Relaxed structures from a DFT study of Fe on Ga's site next to interstitial Li in GaN (P63mc)

They can include metastable forms and reference structures, such as a clean host or a free molecule. Learned potentials proposed many of the starting structures, and made any amorphous part.

A periodic cell (FeGa149LiN150, net moment 4 μB), relaxed in DD-r2SCAN (18.4% exact exchange):
301
Lattice="15.8551 0 0 -7.9275 13.7309 0 0 0 15.4707" pbc="T T T"
Ga 3.233 1.768 0.048
Ga 6.36 1.829 0.005
Ga 9.508 1.832 0.001
Ga 7.922 4.578 0
Ga 11.1 4.577 -0.001
Ga 1.562 4.663 0.048
Ga -3.176 7.323 0.001
Ga -0.011 7.338 0.001
Ga 3.178 7.341 0.005
Ga 6.34 7.318 0
Ga 9.51 7.322 -0.001
Ga -4.759 10.066 0.001
Ga -1.588 10.068 0
Ga 1.585 10.072 0
Ga 4.755 10.065 0.001
Ga 7.928 10.071 -0.001
Ga -3.164 12.799 0.001
Ga 0.002 12.815 0
Fe -0.146 1.747 0.128
N 6.346 1.83 1.949
N 9.512 1.832 1.946
N 12.684 1.83 1.946
N -1.581 4.578 1.942
N 4.748 4.573 1.938
N 7.924 4.576 1.944
N 11.099 4.577 1.944
N -3.173 7.324 1.945
N -0.001 7.327 1.947
N 3.172 7.328 1.949
N 6.339 7.321 1.944
N 9.511 7.322 1.943
N -4.758 10.068 1.945
N -1.587 10.069 1.945
N 1.585 10.07 1.945
N 4.756 10.069 1.946
N 7.927 10.07 1.944
N -6.339 12.819 1.942
N -3.169 12.813 1.947
N 0 12.816 1.945
N 3.171 12.816 1.944
N 6.34 12.816 1.946
N 3.184 1.824 1.969
N 1.586 4.592 1.969
N 0.007 1.835 2.086
Ga 1.587 0.912 2.606
Ga 4.77 0.908 2.595
Ga 7.932 0.915 2.581
Ga 11.1 0.917 2.578
Ga 14.266 0.914 2.606
Ga -0.003 3.666 2.606
Ga 3.168 3.66 2.589
Ga 6.339 3.661 2.577
Ga 9.513 3.662 2.576
Ga 12.689 3.66 2.574
Ga -1.587 6.406 2.577
Ga 1.585 6.424 2.595
Ga 4.755 6.406 2.577
Ga 7.926 6.407 2.577
Ga 11.097 6.407 2.576
Ga -3.172 9.154 2.578
Ga -0.001 9.157 2.579
Ga 3.172 9.159 2.581
Ga 6.342 9.154 2.576
Ga 9.511 9.154 2.576
Ga -4.759 11.9 2.577
Ga -1.584 11.898 2.579
Ga 1.587 11.902 2.577
Ga 4.758 11.901 2.578
Ga 7.928 11.906 2.574
N 4.762 0.914 4.534
N 7.928 0.915 4.525
N 11.096 0.916 4.524
N 3.17 3.661 4.532
N 6.34 3.662 4.522
N 9.511 3.662 4.521
N 12.685 3.662 4.523
N -1.587 6.41 4.523
N 1.586 6.414 4.534
N 4.755 6.407 4.522
N 7.926 6.408 4.521
N 11.097 6.408 4.521
N -3.171 9.155 4.522
N 0 9.156 4.524
N 3.171 9.156 4.525
N 6.341 9.153 4.521
N 9.512 9.153 4.521
N -4.755 11.898 4.523
N -1.584 11.9 4.524
N 1.585 11.901 4.523
N 4.755 11.899 4.524
N 7.928 11.901 4.523
N 1.597 0.909 4.552
N 14.259 0.91 4.551
N 0 3.676 4.552
Ga 0 1.831 5.152
Ga 3.175 1.829 5.169
Ga 6.346 1.831 5.16
Ga 9.513 1.831 5.156
Ga 12.68 1.832 5.163
Ga -1.589 4.581 5.165
Ga 1.586 4.582 5.169
Ga 4.756 4.577 5.159
Ga 7.927 4.577 5.154
Ga 11.098 4.577 5.152
Ga -3.173 7.324 5.153
Ga -0.003 7.326 5.159
Ga 3.173 7.327 5.16
Ga 6.342 7.323 5.154
Ga 9.512 7.323 5.154
Ga -4.757 10.068 5.153
Ga -1.586 10.07 5.157
Ga 1.585 10.071 5.157
Ga 4.757 10.07 5.156
Ga 7.927 10.069 5.152
Ga -6.34 12.811 5.165
Ga -3.17 12.812 5.159
Ga 0.001 12.815 5.157
Ga 3.171 12.816 5.156
Ga 6.34 12.812 5.163
N 0.001 1.832 7.105
N 3.174 1.832 7.113
N 6.344 1.831 7.103
N 9.512 1.831 7.1
N 12.681 1.832 7.107
N -1.589 4.58 7.109
N 1.587 4.58 7.113
N 4.758 4.578 7.104
N 7.927 4.578 7.099
N 11.095 4.579 7.097
N -3.174 7.324 7.098
N -0.001 7.326 7.102
N 3.172 7.325 7.103
N 6.342 7.323 7.099
N 9.512 7.323 7.099
N -4.757 10.067 7.098
N -1.586 10.07 7.101
N 1.585 10.07 7.102
N 4.756 10.069 7.1
N 7.927 10.066 7.097
N -6.341 12.811 7.109
N -3.169 12.814 7.102
N 0 12.815 7.102
N 3.17 12.815 7.1
N 6.341 12.813 7.107
Ga 1.584 0.915 7.735
Ga 4.76 0.913 7.736
Ga 7.929 0.915 7.735
Ga 11.097 0.915 7.735
Ga 14.271 0.917 7.735
Ga -0.002 3.661 7.735
Ga 3.173 3.663 7.737
Ga 6.345 3.661 7.732
Ga 9.512 3.662 7.732
Ga 12.678 3.663 7.731
Ga -1.588 6.413 7.731
Ga 1.585 6.412 7.736
Ga 4.757 6.411 7.732
Ga 7.927 6.408 7.732
Ga 11.097 6.408 7.732
Ga -3.172 9.154 7.732
Ga 0 9.156 7.736
Ga 3.171 9.156 7.735
Ga 6.341 9.154 7.732
Ga 9.512 9.153 7.732
Ga -4.753 11.896 7.731
Ga -1.584 11.9 7.736
Ga 1.586 11.901 7.735
Ga 4.755 11.9 7.735
Ga 7.925 11.895 7.731
N 1.586 0.911 9.685
N 4.759 0.913 9.681
N 7.928 0.915 9.68
N 11.096 0.914 9.677
N 14.273 0.918 9.682
N -0.004 3.664 9.685
N 3.174 3.664 9.683
N 6.345 3.66 9.677
N 9.511 3.661 9.677
N 12.675 3.663 9.671
N -1.588 6.417 9.674
N 1.584 6.412 9.681
N 4.756 6.412 9.677
N 7.926 6.407 9.678
N 11.097 6.408 9.677
N -3.171 9.154 9.677
N 0 9.156 9.681
N 3.17 9.155 9.68
N 6.34 9.153 9.677
N 9.512 9.153 9.677
N -4.75 11.894 9.674
N -1.585 11.9 9.681
N 1.586 11.901 9.68
N 4.754 11.9 9.677
N 7.924 11.892 9.671
Ga 0.002 1.832 10.321
Ga 3.174 1.829 10.304
Ga 6.344 1.83 10.312
Ga 9.514 1.831 10.312
Ga 12.681 1.832 10.307
Ga -1.601 4.586 10.288
Ga 1.585 4.581 10.304
Ga 4.766 4.583 10.298
Ga 7.929 4.577 10.311
Ga 11.094 4.578 10.311
Ga -3.175 7.326 10.311
Ga -0.002 7.326 10.313
Ga 3.171 7.326 10.312
Ga 6.343 7.325 10.311
Ga 9.512 7.323 10.311
Ga -4.757 10.065 10.311
Ga -1.587 10.069 10.313
Ga 1.585 10.071 10.313
Ga 4.756 10.07 10.312
Ga 7.926 10.065 10.311
Ga -6.342 12.798 10.288
Ga -3.17 12.813 10.313
Ga 0.001 12.815 10.313
Ga 3.171 12.816 10.314
Ga 6.342 12.813 10.307
N 12.68 1.837 12.244
N -1.629 4.604 12.23
N 4.781 4.591 12.246
N -6.341 12.765 12.23
N 6.345 12.809 12.244
N 0.019 1.842 12.278
N 3.173 1.834 12.253
N 6.343 1.831 12.257
N 9.512 1.832 12.256
N 1.589 4.577 12.253
N 7.928 4.578 12.257
N 11.088 4.58 12.255
N -3.179 7.328 12.255
N -0.002 7.323 12.259
N 3.171 7.324 12.257
N 6.343 7.324 12.257
N 9.51 7.322 12.256
N -4.757 10.06 12.255
N -1.587 10.069 12.257
N 1.585 10.07 12.258
N 4.756 10.068 12.256
N 7.925 10.06 12.255
N -3.173 12.814 12.259
N 0 12.815 12.258
N 3.172 12.816 12.258
Ga 1.603 0.826 12.841
Ga -0.069 3.722 12.841
Ga 3.217 3.688 12.839
Ga 4.761 0.913 12.894
Ga 7.93 0.914 12.891
Ga 11.1 0.917 12.892
Ga 14.262 0.912 12.889
Ga 6.354 3.659 12.892
Ga 9.511 3.661 12.893
Ga 12.666 3.66 12.891
Ga -1.598 6.425 12.896
Ga 1.585 6.413 12.894
Ga 4.759 6.42 12.892
Ga 7.927 6.408 12.891
Ga 11.094 6.409 12.892
Ga -3.172 9.154 12.894
Ga 0 9.157 12.892
Ga 3.171 9.158 12.891
Ga 6.34 9.153 12.893
Ga 9.511 9.15 12.892
Ga -4.748 11.882 12.896
Ga -1.584 11.899 12.892
Ga 1.587 11.902 12.893
Ga 4.758 11.901 12.892
Ga 7.916 11.886 12.891
Li 1.484 2.688 14.24
N 1.66 0.9 14.793
N 4.796 0.9 14.838
N 7.931 0.914 14.835
N 11.074 0.915 14.834
N 14.162 0.854 14.79
N 3.126 3.636 14.824
N 0.023 3.734 14.793
N 6.33 3.66 14.837
N 9.507 3.664 14.838
N 12.684 3.662 14.833
N -1.593 6.418 14.837
N 4.748 6.399 14.837
N 7.923 6.406 14.835
N 11.094 6.408 14.836
N 1.592 6.451 14.838
N 6.341 9.149 14.838
N -3.173 9.153 14.837
N -0.002 9.162 14.835
N 3.171 9.158 14.835
N 9.511 9.151 14.836
N -4.752 11.89 14.837
N -1.58 11.895 14.835
N 1.584 11.9 14.836
N 4.743 11.88 14.834
N 7.928 11.901 14.833
Ga 12.666 1.823 15.465
Ga -1.568 4.57 15.461
Ga 4.736 4.565 15.465
Ga -6.34 12.835 15.461
Ga 3.171 12.816 15.467
Ga 6.326 12.805 15.465

A periodic cell (FeGa149LiN150, charge +1, net moment 5 μB), relaxed in r2SCAN:
301
Lattice="15.919 0 0 -7.9595 13.7863 0 0 0 15.5531" pbc="T T T"
Ga -0.002 1.842 0.002
Ga 3.184 1.838 0.001
Ga 6.371 1.839 0.002
Ga 9.55 1.837 0.001
Ga 12.734 1.838 0.001
Ga -1.59 4.593 0.002
Ga 1.589 4.594 0.002
Ga 4.765 4.581 0.006
Ga 11.152 4.581 0.006
Ga -3.166 7.349 0.007
Ga -0.001 7.353 0.001
Ga 3.165 7.352 0.006
Ga -1.587 10.114 0.002
Ga 1.593 10.113 0.002
Ga -6.363 12.885 0.007
Ga -3.179 12.87 0.002
Ga 0.001 12.868 -0.001
Ga 3.182 12.867 0.001
Ga 6.36 12.883 0.006
Ga 6.298 7.313 0.061
Ga 9.614 7.313 0.058
Ga 7.956 10.185 0.058
N 7.959 4.602 1.948
N 4.781 10.107 1.948
N -0.001 1.839 1.954
N 3.184 1.838 1.953
N 6.368 1.841 1.953
N 9.551 1.84 1.952
N 12.735 1.838 1.953
N -1.592 4.595 1.954
N 1.592 4.596 1.954
N 4.774 4.595 1.957
N 11.144 4.595 1.956
N 6.361 7.349 1.981
N 9.556 7.349 1.979
N -3.182 7.352 1.957
N 0 7.353 1.953
N 3.182 7.353 1.957
N -4.78 10.108 1.957
N -1.592 10.11 1.953
N 1.594 10.11 1.953
N 7.958 10.116 1.979
N -6.368 12.869 1.957
N -3.184 12.868 1.953
N 0 12.868 1.951
N 3.185 12.866 1.952
N 6.367 12.868 1.956
Ga 1.592 0.924 2.596
Ga 4.776 0.921 2.593
Ga 7.96 0.919 2.592
Ga 11.143 0.92 2.592
Ga 14.326 0.923 2.596
Ga 0 3.677 2.595
Ga 3.18 3.674 2.596
Ga 6.367 3.676 2.595
Ga 9.551 3.676 2.594
Ga 12.738 3.674 2.596
Ga -1.588 6.432 2.596
Ga 1.588 6.432 2.596
Ga 4.76 6.425 2.613
Ga 7.959 6.427 2.612
Ga 11.157 6.426 2.612
Ga -3.18 9.19 2.595
Ga 0.001 9.191 2.593
Ga 3.183 9.191 2.595
Ga 6.361 9.194 2.612
Ga 9.554 9.193 2.613
Ga -1.591 11.949 2.592
Ga 1.591 11.949 2.592
Ga 4.775 11.949 2.594
Ga -4.775 11.953 2.595
Ga 7.959 11.964 2.612
N 1.591 0.92 4.547
N 4.775 0.92 4.544
N 7.959 0.919 4.543
N 11.143 0.92 4.544
N 14.327 0.92 4.547
N 0 3.677 4.547
N 3.183 3.677 4.547
N 6.368 3.678 4.546
N 9.55 3.678 4.546
N 12.735 3.676 4.547
N -1.592 6.433 4.547
N 1.591 6.434 4.547
N -3.184 9.19 4.548
N 0 9.191 4.544
N 3.185 9.191 4.546
N -4.776 11.949 4.548
N -1.592 11.949 4.543
N 1.592 11.949 4.543
N 4.776 11.947 4.546
N 4.774 6.433 4.557
N 7.959 6.434 4.557
N 11.144 6.433 4.557
N 6.367 9.191 4.557
N 9.549 9.19 4.558
N 7.959 11.95 4.557
Ga -0.001 1.839 5.187
Ga 3.184 1.839 5.186
Ga 6.368 1.837 5.182
Ga 9.551 1.837 5.182
Ga 12.735 1.838 5.185
Ga -1.591 4.595 5.187
Ga 1.591 4.595 5.187
Ga 4.774 4.592 5.189
Ga 7.959 4.592 5.191
Ga 11.144 4.592 5.189
Ga -3.18 7.353 5.189
Ga 0 7.353 5.186
Ga 3.18 7.353 5.189
Ga 6.365 7.352 5.195
Ga 9.553 7.351 5.196
Ga -4.773 10.112 5.188
Ga -1.59 10.111 5.183
Ga 1.591 10.111 5.182
Ga 4.773 10.112 5.191
Ga 7.958 10.112 5.196
Ga -6.366 12.871 5.189
Ga -3.182 12.869 5.183
Ga 0 12.868 5.183
Ga 3.182 12.868 5.182
Ga 6.365 12.87 5.189
N 0 1.839 7.139
N 3.183 1.839 7.138
N 6.367 1.837 7.135
N 9.551 1.837 7.134
N 12.735 1.839 7.138
N -1.592 4.595 7.139
N 1.591 4.596 7.139
N 4.774 4.596 7.141
N 7.959 4.595 7.144
N 11.144 4.595 7.14
N -3.184 7.352 7.141
N 0 7.353 7.138
N 3.183 7.352 7.141
N 6.367 7.353 7.148
N 9.551 7.353 7.148
N -4.775 10.111 7.142
N -1.591 10.111 7.135
N 1.59 10.111 7.135
N 4.774 10.111 7.144
N 7.959 10.11 7.148
N -6.369 12.869 7.141
N -3.183 12.868 7.135
N 0 12.868 7.135
N 3.182 12.868 7.134
N 6.368 12.869 7.14
Ga 1.591 0.922 7.777
Ga 4.775 0.92 7.773
Ga 7.959 0.919 7.773
Ga 11.143 0.919 7.773
Ga 14.327 0.921 7.777
Ga 0 3.677 7.777
Ga 3.182 3.676 7.777
Ga 6.364 3.672 7.772
Ga 9.555 3.672 7.772
Ga 12.737 3.676 7.777
Ga -1.59 6.433 7.777
Ga 1.59 6.433 7.777
Ga 4.773 6.432 7.779
Ga 7.959 6.432 7.78
Ga 11.146 6.432 7.778
Ga -3.179 9.19 7.771
Ga 0 9.191 7.773
Ga 3.178 9.19 7.772
Ga 6.365 9.192 7.78
Ga 9.553 9.192 7.779
Ga -1.591 11.949 7.773
Ga 1.591 11.949 7.773
Ga -4.774 11.953 7.771
Ga 4.773 11.954 7.772
Ga 7.959 11.951 7.778
N 1.591 0.92 9.731
N 4.774 0.92 9.727
N 7.959 0.919 9.727
N 11.144 0.92 9.727
N 14.327 0.92 9.731
N 0 3.677 9.73
N 3.183 3.677 9.731
N 6.361 3.671 9.725
N 9.557 3.671 9.725
N 12.736 3.677 9.731
N -1.592 6.433 9.731
N 1.591 6.433 9.731
N 4.776 6.434 9.736
N 7.959 6.429 9.741
N 11.143 6.434 9.735
N -3.177 9.189 9.725
N 0 9.19 9.727
N 3.176 9.189 9.725
N 6.363 9.193 9.741
N 9.555 9.193 9.741
N -1.592 11.949 9.727
N 1.591 11.949 9.727
N 7.959 11.948 9.735
N -4.774 11.956 9.725
N 4.773 11.956 9.725
Ga 7.959 4.574 10.34
Ga -4.759 10.12 10.341
Ga 4.756 10.121 10.34
Ga 0 1.84 10.368
Ga 3.183 1.838 10.367
Ga 6.366 1.833 10.364
Ga 9.552 1.833 10.364
Ga 12.735 1.838 10.367
Ga -1.591 4.595 10.368
Ga 1.59 4.595 10.368
Ga 4.773 4.593 10.367
Ga 11.145 4.593 10.367
Ga -3.181 7.352 10.366
Ga -0.001 7.353 10.367
Ga 3.18 7.352 10.367
Ga 6.365 7.351 10.365
Ga 9.554 7.351 10.363
Ga -1.587 10.112 10.363
Ga 1.586 10.112 10.364
Ga 7.958 10.113 10.363
Ga -6.367 12.871 10.366
Ga -3.18 12.871 10.363
Ga 0 12.868 10.365
Ga 3.18 12.871 10.364
Ga 6.366 12.871 10.367
N -0.001 1.838 12.321
N 3.184 1.838 12.321
N 6.366 1.83 12.319
N 9.553 1.831 12.319
N 12.734 1.838 12.321
N 7.959 4.541 12.299
N -1.592 4.596 12.321
N 1.591 4.596 12.322
N 4.777 4.597 12.323
N 11.141 4.597 12.323
N -3.187 7.353 12.322
N -0.001 7.354 12.321
N 3.186 7.354 12.323
N 6.38 7.36 12.34
N 9.538 7.357 12.336
N -4.733 10.135 12.301
N -1.584 10.114 12.318
N 1.584 10.113 12.319
N 4.728 10.137 12.299
N 7.957 10.097 12.336
N -6.369 12.865 12.322
N -3.177 12.873 12.318
N 0 12.868 12.319
N 3.177 12.873 12.319
N 6.367 12.865 12.323
Ga 7.96 6.334 12.886
Ga 6.281 9.241 12.886
Ga 9.63 9.237 12.887
Ga 1.59 0.923 12.96
Ga 4.775 0.92 12.961
Ga 7.959 0.916 12.959
Ga 11.144 0.92 12.961
Ga 14.327 0.923 12.959
Ga -0.001 3.677 12.96
Ga 3.18 3.675 12.96
Ga 6.353 3.656 12.96
Ga 9.565 3.656 12.96
Ga 12.738 3.675 12.959
Ga -1.59 6.431 12.96
Ga 1.589 6.431 12.96
Ga 4.77 6.431 12.964
Ga 11.148 6.431 12.963
Ga -3.158 9.188 12.958
Ga 0 9.19 12.961
Ga 3.158 9.189 12.96
Ga -4.765 11.972 12.958
Ga -1.589 11.95 12.959
Ga 1.589 11.95 12.959
Ga 4.764 11.971 12.96
Ga 7.959 11.954 12.963
Li 7.943 8.263 14.167
N 1.59 0.927 14.913
N 4.778 0.923 14.915
N 7.96 0.921 14.912
N 11.143 0.919 14.914
N 14.326 0.923 14.913
N 0 3.677 14.913
N 3.18 3.674 14.913
N 6.368 3.683 14.912
N 9.549 3.683 14.913
N 12.738 3.674 14.913
N -1.587 6.429 14.913
N 1.587 6.432 14.913
N 4.753 6.421 14.918
N 11.163 6.422 14.918
N 7.955 6.463 14.896
N -3.174 9.182 14.909
N 0.004 9.192 14.915
N 3.19 9.189 14.912
N 6.39 9.173 14.896
N 9.498 9.161 14.888
N -1.592 11.949 14.912
N 1.593 11.948 14.912
N 4.78 11.944 14.913
N -4.779 11.961 14.909
N 7.959 11.971 14.918
Fe -4.788 10.103 15.546
Ga 7.958 4.599 15.551
Ga 4.778 10.108 15.551

A periodic cell (FeGa149LiN150, net moment 4 μB), relaxed in r2SCAN:
301
Lattice="15.919 0 0 -7.9595 13.7863 0 0 0 15.5531" pbc="T T T"
Ga 3.246 1.774 0.049
Ga 6.386 1.836 0.006
Ga 9.548 1.839 0.002
Ga 7.953 4.596 0.001
Ga 11.144 4.596 0
Ga 1.567 4.682 0.049
Ga 6.365 7.348 0.001
Ga -3.188 7.352 0.002
Ga -0.012 7.367 0.002
Ga 3.19 7.37 0.006
Ga 9.548 7.351 0
Ga -4.779 10.107 0.002
Ga -1.594 10.109 0.001
Ga 1.592 10.113 0.001
Ga 4.775 10.107 0.002
Ga 7.96 10.111 0
Ga -3.178 12.85 0.002
Ga 0.002 12.866 0.001
Fe -0.158 1.747 0.141
N 4.767 4.591 1.948
N 3.196 1.831 1.978
N 6.372 1.837 1.958
N 9.551 1.839 1.955
N 12.735 1.837 1.956
N -1.588 4.597 1.952
N 1.591 4.611 1.978
N 7.956 4.595 1.953
N 11.143 4.595 1.953
N -3.186 7.353 1.955
N -0.001 7.356 1.956
N 3.185 7.357 1.958
N 6.365 7.35 1.953
N 9.549 7.352 1.953
N -4.777 10.108 1.955
N -1.593 10.11 1.954
N 1.592 10.111 1.954
N 4.776 10.11 1.955
N 7.959 10.111 1.953
N -6.365 12.87 1.952
N -3.182 12.865 1.956
N 0 12.867 1.954
N 3.184 12.868 1.953
N 6.366 12.868 1.956
N 0.007 1.843 2.084
Ga 1.594 0.914 2.617
Ga 4.789 0.911 2.61
Ga 7.964 0.918 2.596
Ga 11.145 0.92 2.593
Ga 14.323 0.917 2.618
Ga -0.003 3.681 2.617
Ga 3.18 3.675 2.602
Ga 6.365 3.676 2.592
Ga 9.551 3.677 2.591
Ga 12.739 3.675 2.59
Ga -1.594 6.432 2.591
Ga 1.591 6.45 2.61
Ga 4.774 6.432 2.592
Ga 7.958 6.433 2.592
Ga 11.142 6.433 2.591
Ga -3.185 9.191 2.592
Ga -0.001 9.194 2.594
Ga 3.185 9.196 2.596
Ga 6.367 9.191 2.591
Ga 9.55 9.191 2.591
Ga -4.778 11.947 2.591
Ga -1.59 11.946 2.594
Ga 1.594 11.95 2.592
Ga 4.777 11.949 2.593
Ga 7.96 11.953 2.59
N 7.96 0.919 4.548
N 11.141 0.919 4.547
N 6.366 3.677 4.545
N 9.55 3.677 4.544
N 12.736 3.677 4.547
N -1.593 6.436 4.546
N 4.775 6.432 4.545
N 7.958 6.433 4.544
N 11.142 6.434 4.544
N -3.183 9.192 4.545
N 0 9.193 4.547
N 3.183 9.193 4.548
N 6.367 9.19 4.544
N 9.551 9.19 4.544
N -4.775 11.946 4.546
N -1.591 11.948 4.547
N 1.592 11.949 4.546
N 4.775 11.947 4.547
N 7.96 11.949 4.547
N 1.603 0.913 4.572
N 4.781 0.917 4.557
N 14.317 0.914 4.572
N 0 3.689 4.572
N 3.182 3.676 4.554
N 1.593 6.44 4.557
Ga 0 1.839 5.181
Ga 3.188 1.837 5.196
Ga 6.371 1.839 5.188
Ga 9.552 1.839 5.184
Ga 12.731 1.839 5.191
Ga -1.595 4.6 5.192
Ga 1.592 4.6 5.196
Ga 4.775 4.596 5.187
Ga 7.959 4.596 5.182
Ga 11.142 4.596 5.181
Ga -3.186 7.354 5.182
Ga -0.003 7.356 5.187
Ga 3.186 7.356 5.188
Ga 6.367 7.353 5.182
Ga 9.55 7.353 5.183
Ga -4.776 10.108 5.182
Ga -1.592 10.11 5.185
Ga 1.592 10.112 5.186
Ga 4.776 10.111 5.184
Ga 7.959 10.11 5.181
Ga -6.366 12.863 5.192
Ga -3.183 12.863 5.187
Ga 0.001 12.867 5.186
Ga 3.184 12.868 5.184
Ga 6.366 12.864 5.191
N 0.001 1.839 7.141
N 3.187 1.839 7.148
N 6.369 1.838 7.14
N 9.551 1.839 7.137
N 12.733 1.839 7.143
N -1.595 4.599 7.145
N 1.594 4.598 7.148
N 4.777 4.597 7.14
N 7.959 4.596 7.136
N 11.14 4.597 7.134
N -3.187 7.354 7.135
N -0.001 7.355 7.139
N 3.184 7.355 7.14
N 6.367 7.353 7.136
N 9.55 7.352 7.136
N -4.776 10.108 7.135
N -1.592 10.11 7.138
N 1.592 10.111 7.139
N 4.775 10.11 7.137
N 7.959 10.107 7.134
N -6.367 12.863 7.145
N -3.182 12.866 7.139
N 0 12.867 7.139
N 3.183 12.867 7.137
N 6.367 12.866 7.143
Ga 1.59 0.918 7.776
Ga 4.779 0.917 7.777
Ga 7.961 0.919 7.777
Ga 11.142 0.918 7.777
Ga 14.328 0.92 7.777
Ga -0.002 3.676 7.776
Ga 3.186 3.678 7.778
Ga 6.37 3.676 7.774
Ga 9.551 3.677 7.774
Ga 12.729 3.677 7.773
Ga -1.594 6.439 7.773
Ga 1.591 6.438 7.777
Ga 4.776 6.436 7.774
Ga 7.959 6.434 7.775
Ga 11.142 6.434 7.774
Ga -3.185 9.191 7.775
Ga 0 9.193 7.778
Ga 3.184 9.193 7.777
Ga 6.367 9.191 7.774
Ga 9.55 9.19 7.774
Ga -4.773 11.944 7.773
Ga -1.591 11.948 7.778
Ga 1.593 11.949 7.777
Ga 4.774 11.948 7.777
Ga 7.957 11.943 7.773
N 1.592 0.915 9.734
N 4.779 0.916 9.73
N 7.96 0.919 9.73
N 11.142 0.918 9.728
N 14.33 0.921 9.733
N -0.004 3.679 9.734
N 3.187 3.679 9.733
N 6.37 3.675 9.727
N 9.549 3.676 9.727
N 12.727 3.678 9.722
N -1.594 6.443 9.724
N 1.591 6.438 9.73
N 4.775 6.437 9.727
N 7.958 6.433 9.729
N 11.142 6.434 9.728
N -3.184 9.191 9.727
N 0 9.193 9.731
N 3.183 9.193 9.73
N 6.366 9.19 9.727
N 9.551 9.19 9.728
N -4.77 11.942 9.724
N -1.591 11.948 9.731
N 1.592 11.949 9.731
N 4.774 11.948 9.728
N 7.956 11.941 9.722
Ga -1.607 4.604 10.345
Ga -6.368 12.851 10.345
Ga 0.002 1.84 10.376
Ga 3.188 1.836 10.359
Ga 6.37 1.837 10.368
Ga 9.552 1.838 10.368
Ga 12.733 1.84 10.363
Ga 1.592 4.6 10.359
Ga 4.784 4.601 10.354
Ga 7.961 4.596 10.367
Ga 11.139 4.597 10.367
Ga -3.188 7.355 10.367
Ga -0.002 7.355 10.369
Ga 3.183 7.356 10.368
Ga 6.368 7.354 10.367
Ga 9.55 7.352 10.367
Ga -4.776 10.106 10.367
Ga -1.593 10.11 10.369
Ga 1.592 10.112 10.369
Ga 4.776 10.111 10.368
Ga 7.958 10.106 10.367
Ga -3.183 12.865 10.369
Ga 0.001 12.867 10.369
Ga 3.184 12.868 10.37
Ga 6.368 12.865 10.363
N 0.019 1.85 12.341
N 3.186 1.84 12.316
N 6.369 1.838 12.321
N 9.551 1.839 12.32
N 12.733 1.844 12.31
N -1.635 4.622 12.295
N 1.595 4.597 12.316
N 4.799 4.609 12.311
N 7.96 4.596 12.321
N 11.133 4.598 12.32
N -3.192 7.358 12.319
N -0.003 7.353 12.323
N 3.184 7.355 12.321
N 6.368 7.353 12.321
N 9.548 7.351 12.32
N -4.776 10.101 12.319
N -1.593 10.11 12.322
N 1.592 10.111 12.322
N 4.776 10.11 12.32
N 7.957 10.1 12.32
N -6.367 12.817 12.295
N -3.185 12.866 12.323
N 0.001 12.867 12.322
N 3.185 12.868 12.322
N 6.371 12.863 12.31
Ga 1.61 0.831 12.912
Ga -0.068 3.737 12.912
Ga 3.227 3.702 12.91
Ga 4.78 0.917 12.963
Ga 7.963 0.918 12.961
Ga 11.146 0.921 12.962
Ga 14.323 0.917 12.959
Ga 6.378 3.673 12.962
Ga 9.549 3.676 12.962
Ga 12.717 3.675 12.96
Ga 1.592 6.44 12.963
Ga 4.778 6.445 12.962
Ga 7.959 6.434 12.96
Ga 11.139 6.435 12.961
Ga -1.604 6.45 12.966
Ga -3.185 9.191 12.963
Ga 0 9.194 12.961
Ga 3.184 9.195 12.961
Ga 6.365 9.19 12.962
Ga 9.55 9.187 12.961
Ga -4.767 11.93 12.966
Ga -1.59 11.947 12.961
Ga 1.594 11.95 12.962
Ga 4.778 11.95 12.962
Ga 7.949 11.934 12.96
Li 1.482 2.694 14.332
N 1.656 0.906 14.876
N 4.815 0.903 14.916
N 7.964 0.917 14.913
N 11.123 0.92 14.913
N 14.23 0.863 14.872
N 3.137 3.65 14.903
N 0.021 3.74 14.876
N 6.355 3.674 14.915
N 9.546 3.679 14.916
N 12.734 3.678 14.911
N -1.599 6.442 14.916
N 4.767 6.425 14.915
N 7.955 6.432 14.913
N 11.139 6.434 14.914
N 1.597 6.477 14.916
N -3.186 9.19 14.915
N -0.002 9.199 14.913
N 3.184 9.196 14.913
N 6.366 9.185 14.916
N 9.549 9.188 14.914
N -4.773 11.939 14.916
N -1.586 11.943 14.913
N 1.591 11.948 14.914
N 4.765 11.931 14.913
N 7.96 11.947 14.911
Ga 12.721 1.833 15.55
Ga -1.574 4.584 15.545
Ga 4.754 4.583 15.548
Ga -6.369 12.889 15.545
Ga 6.356 12.858 15.55
Ga 3.185 12.868 15.551
